Simulation summary

Within r²SCAN+rVV10, tetragonal (P42/nmc) Hf0.5Zr0.5O2 with Mg on 3.12% of the cation sites and compensating vacancies on 1.56% of the O sites (clamped to the polar phase's (111) plane at -2% biaxial strain, in its own lowest orientation, one quasi-random Zr16Hf15MgO63 cell) (remark: not checked against measurements; the tetragonal cell is distorted, and is tetragonal only on average) is found to have a calculated band gap Eg (counting any defect levels) of 4.5 eV.
Within DD-PBE0 on r²SCAN+rVV10 geometries, rutile TiO2 with 1 Ge for Ti in 8 formula units ((110) film at 0% biaxial strain, space group C2/m) (remark: not checked against measurements; for one orientation of the dopants) is found to have a calculated band gap Eg of 3.1 eV.
Within r²SCAN+rVV10, rocksalt-structured Al0.75Sc0.25N with substitutional Y at a cation fraction of 2.08% (cell and ions relaxed to zero stress, single Al35Sc12YN48 SQS cell) (remark: the same calculation in HSE06 missed its lab check) is found to have a calculated band gap Eg (counting any defect levels) of 1.9 eV.
Within HSE06 on r²SCAN+rVV10 geometries, zinc blende AlN with Nd on 33.3% of the cation sites (stress-free, one quasi-random Al32Nd16N48 cell) (remark: this method missed its lab check; 4f levels left out) is found to have a calculated band gap Eg (counting any defect levels) of 3.4 eV.
P42/nmc tetragonal HfO2, Yb on 18.8% of cation sites, compensating O vacancies on 4.69% of O sites (cell and ions relaxed to zero stress, single Hf26Yb6O61 SQS cell) was studied in HSE06 on r²SCAN+rVV10 geometries (remark: not checked against measurements; the tetragonal cell is distorted, and is tetragonal only on average; nearer to cubic than to tetragonal; 4f levels left out), where its calculated band gap Eg (counting any defect levels) equals 5.9 eV.
Within HSE06 on r²SCAN+rVV10 geometries, a 180° domain wall on the (100) plane of Pca2_1 ZrO2 (same tetragonal pattern in both domains, no polar-layer offset, +1.5% strain along a and 0% along b, both perpendicular to the polarization) (remark: not checked against measurements) is found to have a calculated band gap Eg (of a single domain, on the supercell's k-mesh) of 5.5 eV, a calculated band gap Eg (with the walls, on the supercell's k-mesh) of 5.5 eV, a ΔE_VBM relative to a single domain of 0.00 eV and a CBM relative to the single-domain CBM of 0.03 eV.
Within HSE06 on r²SCAN+rVV10 geometries, polar o-Hf0.5Zr0.5O2 co-doped on the cation sublattice with Y (12.5%) and Ta (12.5%) (fully relaxed, one Hf12Zr12Y4Ta4O64 SQS, uniform switching through the tetragonal P4_2/nmc structure) is found to have a calculated band gap Eg (at the transition state) of 5.4 eV.
Within HSE06 on r²SCAN+rVV10 geometries, monoclinic (P21/c) Hf0.5Zr0.5O2 with Sr on 3.12% of the cation sites and compensating vacancies on 1.56% of the O sites (clamped to the polar phase's (001) plane at -1% biaxial strain, in its own lowest orientation, one quasi-random Zr16Hf15SrO63 cell) (remark: not checked against measurements) is found to have a calculated band gap Eg (counting any defect levels) of 5.4 eV.
Within HSE06, monoclinic HfO2 (P21/c) alloyed with Ce at 9.38% of the metal sites (cell and ions relaxed to zero stress, single Hf29Ce3O64 SQS cell) (remark: not checked against measurements) is found to have a calculated band gap Eg (counting any defect levels) of 4.2 eV.
wurtzite GaN with Zn on 16.7% of the cation sites and Ti on 16.7% of the cation sites ((0001) film at 0% biaxial strain, one quasi-random Ga32Zn8Ti8N48 cell) was studied in HSE06 on r²SCAN+rVV10 geometries (remark: this method missed its lab check), where its calculated band gap Eg (counting any defect levels) equals 2.5 eV.
Within r²SCAN+rVV10, monoclinic (P21/c) ZrO2 with Nb on 3.12% of the cation sites and N on 1.56% of the anion sites (stress-free, one quasi-random Zr31NbO63N cell) (remark: not checked against measurements) is found to have a calculated band gap Eg (counting any defect levels) of 3.6 eV.
a SrHfO3-based perovskite alloy with 1 Ta on the Hf sublattice and 1 N on the O sublattice per 8 formula units (stress-free P1 structure, lowest-energy arrangement identified) was studied in LDA (remark: not checked against measurements), where its calculated band gap Eg equals 3.0 eV.